DFT results

Calculations on the product complex of the gas-phase ligand exchange Rh(Me-amd)(CO)2 + Si2H6 → RhH(CO)2 + CH3NC(CH3)N(CH3)SiH2SiH3 (singlet; Me-amd: N,N'-dimethylacetamidinate) with ωB97X-D3(BJ) yield a Rh-N distance (bond that the reaction breaks) of 3.28 Å, a Rh-N Mayer bond order (bond that the reaction breaks) of 0.00, a Si-H distance (bond that the reaction breaks) of 3.73 Å, a Si-H Mayer bond order (bond that the reaction breaks) of 0.00, a Rh-H distance (bond that the reaction forms) of 1.59 Å and a Rh-H Mayer bond order (bond that the reaction forms) of 0.87.

Calculations on the product complex of the gas-phase protolysis Rh(Me-amd)(CO)2 + PH3 → Rh(PH2)(CO)2 + HMe-amd (singlet; HMe-amd: N,N'-dimethylacetamidine, Me-amd: N,N'-dimethylacetamidinate) with ωB97X-D3(BJ) yield a Rh-N distance (bond that the reaction breaks) of 2.12 Å, a Rh-N Mayer bond order (bond that the reaction breaks) of 0.33, a H-P distance (bond that the reaction breaks) of 2.97 Å, a H-P Mayer bond order (bond that the reaction breaks) of 0.00, a Rh-P distance (bond that the reaction forms) of 2.36 Å and a Rh-P Mayer bond order (bond that the reaction forms) of 0.86.

With ωB97X-D3(BJ), we obtain for the gas-phase ligand exchange Rh(hfac)(CO)2 + SiH3N(CH3)2 → Rh(N(CH3)2)(CO)2 + SiH3OC(CF3)(CHC(CF3)(O)) (hfac: hexafluoroacetylacetonate) a Rh-N distance (new bond in the first product) of 1.91 Å, a Rh-N Mayer bond order (new bond in the first product) of 0.80, a Hirshfeld charge on the Rh in the first product of 0.22 e, a Si-O distance (new bond in the second product) of 1.69 Å, a Si-O Mayer bond order (new bond in the second product) of 0.99 and a Hirshfeld charge on the Si in the second product of 0.40 e.